Within transition-state theory on optB88-vdW//r2SCAN+rVV10 (no better than guessing on published processes), the initial uptake of methoxo(methyl)bis(methylcyclopentadienyl)hafnium after the inhibitor 3-hexyne (100 Pa; a layer with a one-molecule gap in each cell wherever it stays) on W(110) (bare) against a-Si3N4 terminated by NH2 at 4.3 per nm² and NH at 4.3 per nm² (precursor supplied at 10 Pa) (remark: r2SCAN+rVV10 missed its lab check on sticking probabilities; first steps on ideal surfaces, not a film's selectivity; one patch of a glass that a learned potential made; the slab has a lower form; this approach missed its lab check on selectivity; uptake on W(110) is rough) is found to have a log10(R_W(110)/R_Si3N4) for uptake at 150 °C of -0.8, a log10(R_W(110)/R_Si3N4) for uptake at 250 °C of -0.5 and a log10(R_W(110)/R_Si3N4) for uptake at 350 °C of -0.3.

A C substitutional on O complexed with a N substitutional on O in baddeleyite-type hafnia (charge +2, spin 1/2, on the O site with 3 Hf at a mean 2.08 Å and the O site with 3 Hf at a mean 2.08 Å, about C1 symmetry, nucleus: O with 4 Hf at 2.12 to 2.25 Å, 2.59 Å from the atom with the most spin) was studied in DFT-HSE06, where its ¹⁷O Fermi contact term equals -12.9 MHz, its ¹⁷O axial hyperfine parameter b with A∥ = a + 2b equals -2.83 MHz, its e²qQ/h for ¹⁷O equals -0.93 MHz, its asymmetry parameter η equals 0.12, its spin density integrated over the atom's Voronoi cell equals 0.022 electrons and its atomic s spin population ρ_s (PAW sphere) equals 0.001 electrons.

Within rev-vdW-DF2, Ta(CH3)Cl2* → TaCl2* + CH3* on Si-terminated TaSi2(10-12) (remark: this method puts whole depositions too far uphill; the surface itself rearranges) is found to have a reaction energy E_rxn, non-interacting separate adsorbates of -0.35 eV.

An O atom (bonded to 1 In, 1 Ga and 2 Zn at 1.97 to 2.27 Å) in amorphous In-Ga-Zn-O (In:Ga:Zn = 1:3:6) (pristine, quenched model 3) was studied in DFT-r2SCAN (remark: such values missed their lab check; a learned potential made the glass), where its ¹⁷O NMR quadrupolar coupling parameter C_Q equals 1.96 MHz and its electric field gradient asymmetry parameter equals 0.73.